Q: What does DFT (r2SCAN) give for neutral V$_{Pt}$ (site 3 of 4) in Pt$_9$RuMg$_2$ [P4/mmm] (24-atom simulation cell)?
A: The DOS within ~0.4 eV of E$_F$ is 0.906 states/eV per atom.

Task: estimate the DFT-PBEsol result for a film, in (100) orientation, of AlZn$_2$Cu$_5$ (t$_{film}$ ≈ 7 Å, surface ∥ parent {110}_tet, Sn replacing the outermost Al).
Answer: nearest-neighbor distance averaged over all atoms 2.498 Å, separation of the outermost nuclei along the surface normal 6.612 Å and nearest-neighbour separation between a substitutional atom and the host film 2.718 Å

Q: What does DFT (r2SCAN) give for Co$_2$VMg [P4/mmm]?
A: The DOS within ~0.2 eV of E$_F$ is 0.483 states/eV per atom, the average Fermi velocity is 3.423 10⁵ m/s, the spin polarisation near the Fermi level is 39.78 % and the largest atomic spin magnetic moment is 1.085 Bohr magnetons.

Q: What does r²SCAN+D3(BJ) give for neutral Ta$_{Zr}$ in TaZr$_2$Hf$_2$Se$_{10}$ [P$\bar{3}$m1] (45-atom simulation cell)?
A: The DOS within ~0.4 eV of E$_F$ is 0.276 states/eV per atom.

Q: What does SG4 give for the (100) surface of SrCu2SiS4 [I-42m] (6.1 Å film)?
A: The ionization potential is 4.78 eV.

Q: What does HSE12s give for In$_3$CuAg$_4$ [P3m1]?
A: The DOS within ~0.2 eV of E$_F$ is 0.273 states/eV per atom.

Task: estimate the DFT (LDA) result for HgCd$_3$SeTe$_3$ [P1].
Answer: calculated E$_{LUMO}$ − E$_{HOMO}$ 0.000 eV

Q: What does hybrid DFT (HSE06) give for the (11$\bar{2}$0) face of CoCsF$_3$ [P6$_3$/mmc] (6.2 Å slab)?
A: The nearest-neighbor distance averaged over all atoms is 2.203 Å, the film thickness measured between the outermost atomic centers is 5.176 Å and the shortest interatomic distance is 1.999 Å.

Q: What does GAM give for the (100) face of CaRbCsCl$_4$ [I4mm] (8.0 Å slab)?
A: The ionization potential is 5.92 eV.

Q: What does hybrid DFT (HSE06) give for In$_6$Ti$_5$Hf [Immm]?
A: The DOS within ~0.4 eV of E$_F$ is 0.515 states/eV per atom.

Q: What does DFT-PBEsol give for a film, in (100) orientation, of Pd$_2$SrSb$_2$ (~14 Å thick, outermost Pd replaced by Cu)?
A: The work function is 3.98 eV.

Q: What does DFT (r2SCAN) give for C$_{N}$ in SnZr$_3$N [Cmcm] (1/6 substitution)?
A: The ΔE$_{sub}$ is 1.57 eV.

Task: estimate the hybrid DFT (HSE06) result for N substituting for O in LaZrSbO6 [P312] (5.56% N).
Answer: a-axis length 5.426 Å, lattice parameter c 5.157 Å, doped-site bond distance d$_{avg}$, averaged over the 2 nearest neighbours 2.134 Å and volumetric strain based on volume per atom 0.854 %

Task: estimate the DFT (r2SCAN) result for O substituting for N (next to 3 Ca and 3 Zr) in Ca4Zr3TaN8 [R-3m] (1 in 16).
Answer: a-axis length 6.535 Å, lattice parameter c 16.70 Å, doped-site bond distance d$_{avg}$, averaged over the 6 nearest neighbours 2.374 Å and volumetric strain based on volume per atom -0.329 %

Q: What does PET-OMat-S (machine-learned potential) give for AlCoY$_2$ [P4/mmm] (remark: without LO-TO splitting)?
A: The highest optical phonon frequency at Γ is 231 1/cm.

Q: What does hybrid DFT (HSE06) give for the (110) face of Cu$_5$YLa$_4$ [P4/mmm] (5.0 Å slab)?
A: The calculated electronic band gap is 0.00 eV.

Task: estimate the DFT-PBEsol result for Zr$_{Hf}$ in Hf$_2$AsP [R$\bar{3}$m] (1/32 substitution).
Answer: ΔE$_{sub}$ -0.33 eV

Task: estimate the DFT (r2SCAN) result for Zn$_{Mo}$ in WC-type MoN (doped with 5.56% zinc).
Answer: DOS within ~0.4 eV of E$_F$ 0.500 states/eV per atom

Q: What does DFT (r2SCAN) give for MnTi$_3$La$_2$B$_4$ [C222] (remark: doubtful: it includes the strain energy of another functional's geometry)?
A: The mixing energy relative to LaMn$_2$B$_2$ and LaTi$_2$B$_2$ in the I4/mmm structure is 63.45 meV atom⁻¹.

Q: What does hybrid DFT (HSE06) give for Cd$_{Ga}$ (next to 8 Ta) in Ga$_5$Ta$_6$ [P6$_3$/mmc] (1/20 substitution)?
A: The DOS within ~0.4 eV of E$_F$ is 0.336 states/eV per atom.

Q: What does BEEF-vdW give for the (100) face of MoNaKO$_2$F$_4$ [P4/nmm] (12.0 Å slab) (remark: doubtful: the cells may differ in a second way, such as a distortion that only some of them made, so their differences needn't come from the stated change)?
A: The ionization potential is 7.32 eV.

Task: estimate the PET-OMat-S (machine-learned potential) result for GaIn$_2$B$_7$N$_{10}$ [P1].
Answer: transverse elastic wave velocity in the polycrystal 5.633 km s⁻¹ and θ$_D$^el 928.8 K

Q: What does r²SCAN+SOC give for neutral C$_{i}$ in IrSr$_6$Ba$_8$ [R$\bar{3}$] (30-atom simulation cell)?
A: The DOS within ~0.4 eV of E$_F$ is 1.140 states/eV per atom.

Q: What does PET-OMat-S (machine-learned potential) give for the (110) face of AlPtRuTi [P4mm] (6.6 Å slab)?
A: The surface formation energy is 1.60 J/m².